First-principles data

Crystal & Symmetry & Case & Method & Remark & Result \\
\hline
anatase titanium(IV) oxide & - & Ti-site Ru & HSE06 & a charge may not be stable & lowest stable charge -2 e \\
thermal ALD of NiSi2 on Si-terminated NiSi2(111) from Ni(iPr-dad)2, then SiH4, then H2 & - & doses: 10 Pa for 2 s then 100 Pa for 10 s then 100 Pa for 10 s, with 5 s purges, iPr-dad: 1,4-diisopropyl-1,4-diazabutadiene & a mean-field microkinetic model on rev-vdW-DF2 (worse than guessing on published processes) & this model missed its lab check; growth from the precursor alone may be false; the model has no sink for the precursor's carbon, so any that stays limits growth; no growth of NiSi2, with solid Si3N4 favoured; that may be false, as this functional puts deposition too far uphill & net Ni growth per cycle (100 °C) 0.00 atoms/nm²; net Si growth per cycle (100 °C) 0.00 atoms/nm² \\
clean W(110) & - & ordered monolayer of the alkyne C20H38 (R-C≡CH → RCC* + ½ H2, R = octadecyl), grafting density 4.04 molecules/nm², 2 per simulation cell & optB88-vdW on rev-vdW-DF2 geometries & this kind of calculation missed its lab check; such changes were mostly too negative; noisy by about 0.05 eV & change in work function on coating -1.05 eV \\
orthorhombic palladium monosilicide & #62 & off-stoichiometric, +0.2 at.% Pd & r2SCAN + dilute-defect thermodynamics & this method missed its lab check on diffusion in compounds; a lower path may exist & effective activation energy at 300 °C of diffusion by the Si antisite-vacancy pair, formation plus migration (along b) 5.77 eV; effective activation energy at 300 °C of diffusion by the divacancy, formation plus migration (along b) 2.35 eV \\
intermediate of the gas-phase ligand exchange Al(N(CH3)2)3 + Al(CH3)3 → Al(N(CH3)2)2(CH3) + Al(N(CH3)2)(CH3)2 & - & 2S+1 = 1, both reactant-side and product-side bonds present & ωB97X-D3(BJ) & - & entropy at 298 K and 1 bar relative to the separated reactants -199.0 J/(mol K); total Hirshfeld charge on the first reactant's atoms 0.01 e \\
the reaction POF3* → PF3* + O* on Ir(111) & - & - & harmonic transition-state theory on optB88-vdW//rev-vdW-DF2 & the same calculation in rev-vdW-DF2 missed its lab check on barriers & log10 of the forward rate constant in s⁻¹ (200 °C) 12.8; log10 of the forward rate constant in s⁻¹ (300 °C) 12.8; log10 of the forward rate constant in s⁻¹ (400 °C) 12.8; log10 of the backward rate constant in s⁻¹ (300 °C, per site at unit coverages) 5.7; log10 of the reaction probability per collision from the gas (300 °C) -0.9 \\
reaction Al(CH3CH(CH2)CH3)2(CH2CHCH2)* → Al(CH3CH(CH2)CH3)(CH2CHCH2)* + CH3CH(CH2)CH3* on Al/Rh-terminated RhAl(110) & - & - & r2SCAN+rVV10//rev-vdW-DF2 & this method puts whole depositions too far uphill; a bond is so stretched that an adsorbate may be little more than its pieces & reaction energy (each species adsorbed separately) -0.03 eV \\
B + N system (two neutral atoms in free space) & - & lowest electronic state found, classical scattering, repulsive part of the potential, vs. center-of-mass energy & scalar-relativistic LDA & not checked against measurements & momentum-transfer cross section (at 100 eV) 1.10 Å²; momentum-transfer cross section (at 300 eV) 0.494 Å²; momentum-transfer cross section (at 1000 eV) 0.173 Å²; momentum-transfer cross section (at 3000 eV) 0.0548 Å² \\
isolated slab with 3 metal-atom layers built from bulk ferroelectric Pca21 HfO$_{2}$ in the (100) orientation & - & polar axis [001], no adsorbates & HSE06 on r2SCAN+rVV10 geometries & this method missed its lab check; it may have no barrier to the lower form; only metastable; the k-mesh can miss a band edge & ionisation energy (from the bulk band edge, mean of both faces) 8.34 eV \\
Ir(CH$_{3}$C(CH$_{2}$)CH$_{3}$)(CO)$_{3}$ adsorbed on the Al/Ir-terminated IrAl(110) surface & - & - & rev-vdW-DF2 & - & shortest bond from adsorbate Ir to surface Al 2.51 Å; shortest bond from adsorbate Ir to surface Ir 2.88 Å; shortest bond from adsorbate C to surface Ir 2.00 Å; longest Ir-C bond length within the adsorbate 2.26 Å; longest C-C bond length within the adsorbate 1.51 Å; longest C-O bond length within the adsorbate 1.18 Å \\
an isolated pair of neutral Sc and Cr atoms & - & lowest electronic state found, spin-unrestricted & scalar-relativistic MP2 & unlike r2SCAN's & net number of unpaired spins (1.4 Å apart) 1; net number of unpaired spins (1.8 Å apart) 1 \\
tetragonal (P42/nmc) HfO2 with Ti on 6.25% of the cation sites & - & clamped to the polar phase's (001) plane at -2% biaxial strain, in its own lowest orientation, one quasi-random Hf30Ti2O64 cell & PBEsol & the same calculation in r2SCAN+rVV10 missed its lab check; the tetragonal cell is distorted, and is tetragonal only on average & mean static permittivity (at fixed strain) 29.6; static permittivity normal to the film (at fixed strain, with its fourfold axis along the film's normal) 19.6; lowest principal static permittivity (at fixed strain) 19.5; middle principal static permittivity (at fixed strain) 31.5; highest principal static permittivity (at fixed strain) 37.7 \\
O3 adsorbed on TiN(111), with a full layer of NH in the places of the next N & - & coverage 1.08 per nm², intact & r2SCAN+rVV10 & an idealized termination; at best metastable, as a reacted form is lower in r2SCAN+rVV10; a bond of the surface opens & net Bader charge on the adsorbate -1.23 e; work function change on adsorption 1.68 eV \\
β-Ga$_{2}$O$_{3}$ (space group C2/m) doped with 1.6×10²¹ cm⁻³ Ce (4.17% substitution on the Ga sublattice) & - & uncharged dopants in a regular array, each next to 6 oxygen atoms, r2SCAN lattice as before doping, mirror-only site symmetry, SOC ignored & TASK on r2SCAN geometries & not checked against measurements; dopant states pin the Fermi level, so the carrier count is an estimate & Fermi level above the conduction band edge (undoped host with as many electrons in rigid bands) 0.337 eV; density of states at the Fermi level (undoped host with as many electrons in rigid bands) 7.6e+20 per eV per cm³ \\
gaseous Fe(CO)2 & - & name: dicarbonyliron & CCSD(T)//ωB97X-D3(BJ) & not checked against measurements; a ground state's spin is unsure; spin-contaminated & anion vertical detachment energy 0.90 eV \\
clean Ru(0001) & - & reaction Hf(NMe2)4 → C8H23HfN4* + H* (by C-H scission; Hf(NMe2)4 = tetrakis(dimethylamido)hafnium) at a full inhibitor layer of methoxytrimethylsilane (bound by SiMe3(OMe) → SiC4H11O* + ½ H2; 2.5 per nm²), at a gas pressure of 10 Pa, in a 1.57 nm² simulation cell & transition-state theory on r2SCAN+rVV10 & not checked against measurements; with estimated vibrations & Arrhenius activation energy of the reaction from the adsorbed state (250 °C) 0.70 eV; log10 of the prefactor of the reaction from the adsorbed state in s⁻¹ (250 °C) 8.6; log10 of the rate constant of the reaction from the adsorbed state in s⁻¹ (250 °C) 1.8; log10 of the reverse rate constant in s⁻¹ (250 °C) 7.0; log10 of the reaction probability per collision (250 °C) -11.3 \\